Simulation summary

DFT-PBE predicts that ordered Ta₀.₅Nb₀.₅Bi (Imm2) has a K0 of 108 GPa.
MACE-MPA-0 (machine-learned potential) gives Ti₄AlN₅ (C2/m) a K0 of 248 GPa.